At the rev-vdW-DF2 level, trigonal Sn₂Pt₃S₅Se₅ [#156] (under 8 GPa pressure) shows a density of states within about 0.4 eV of the Fermi energy of 0.220 states/eV per atom.
At the DFT (PBEsol) level, orthorhombic ordered Sr₀.₅Ca₁.₅VO₄ [#38] shows a density of states within about 0.4 eV of the Fermi energy of 0.290 states/eV per atom, a spin polarisation in the vicinity of the Fermi level of 64.17 % and a maximum local spin moment of 0.701 μB.
According to DFT (PBEsol), tetragonal TiMoCo₆ [#123] (P4/mmm ordering, 33% unlike pairs) has a density of states within about 0.4 eV of the Fermi energy of 1.068 states/eV per atom and a ΔE vs. Fm-3m order of -0.168 meV/atom.
At the r2SCAN meta-GGA level, orthorhombic La₈Zn₆AlTl [#42] shows a density of states within about 0.4 eV of the Fermi energy of 1.006 states/eV per atom.
According to PBEsol+D3(BJ), NpSi3 [P4/mmm] (+1.6% biaxial strain in the (001) plane) has a density of states within about 0.4 eV of the Fermi energy of 1.095 states/eV per atom, a maximum local spin moment of 2.050 μB, an E(ε) − E(0) of 7.421 meV/atom and an average in-plane stress (tensile positive) of 4.567 GPa.
According to DFT (PBEsol), monoclinic Au₂InSb [#11] (P21/m ordering, 40% unlike pairs) (remark: doubtful) has a density of states within about 0.4 eV of the Fermi energy of 0.380 states/eV per atom and a ΔE vs. Pm order of 8.203 meV/atom.
According to r2SCAN meta-GGA, tetragonal ordered Sr₀.₅Ca₀.₅MgCu₂ [#123] ([100] axis strained uniaxially by -2%) has a density of states within about 0.4 eV of the Fermi energy of 0.415 states/eV per atom, an E(ε) − E(0) of 0.778 meV/atom and a uniaxial stress σ (positive in tension) of -0.376 GPa.
At the HISS level, tetragonal FeCo₂Al₃ [#139] (I4/mmm ordering, 67% unlike pairs) shows a density of states within about 0.4 eV of the Fermi energy of 0.179 states/eV per atom.
At the DFT (PBEsol) level, trigonal TaHf₇N₄ [#156] (biaxially strained by -1.6% in the (0001) plane) shows a density of states within about 0.4 eV of the Fermi energy of 0.590 states/eV per atom, an E(ε) − E(0) of 10.21 meV/atom and an average in-plane stress (tensile positive) of -7.018 GPa.
At the DFT-LDA level, orthorhombic MgIn₂SiSn₂ [#72] shows a density of states within about 0.4 eV of the Fermi energy of 0.382 states/eV per atom.
According to r2SCAN meta-GGA, hexagonal ordered Sc₁.₅In₀.₅N [#194] has a density of states within about 0.4 eV of the Fermi energy of 0.311 states/eV per atom.
According to r2SCAN meta-GGA, Mn2C [Pnnm] (spins parallel) (remark: doubtful) has a density of states within about 0.4 eV of the Fermi energy of 0.426 states/eV per atom, a spin polarisation in the vicinity of the Fermi level of -17.82 % and a maximum local spin moment of 2.553 μB.
At the r2SCAN meta-GGA level, monoclinic La₆Bi₃PTe₂ [#12] (keeping the La₆Bi₃PSe₂ lattice) shows a density of states within about 0.4 eV of the Fermi energy of 0.347 states/eV per atom.
According to DFT-LDA, orthorhombic Cd₂PbO₄ [#55] has a density of states within about 0.4 eV of the Fermi energy of 0.352 states/eV per atom.
According to DFT (PBEsol), hexagonal TiCr₂AlC₂ [#194] (under +1.12% shear between [11-20] and [0001]) has a density of states within about 0.4 eV of the Fermi energy of 0.671 states/eV per atom, a spin polarisation in the vicinity of the Fermi level of 15.16 %, a maximum local spin moment of 0.648 μB, an E(ε) − E(0) of 0.576 meV/atom and a tangential stress of 1.576 GPa.
At the HSE06 hybrid DFT level, orthorhombic TiRuSi [#62] (biaxially strained by -4.5% in the (001) plane) shows a density of states within about 0.4 eV of the Fermi energy of 0.161 states/eV per atom, an E(ε) − E(0) of 41.09 meV/atom and an average in-plane stress (tensile positive) of -11.45 GPa.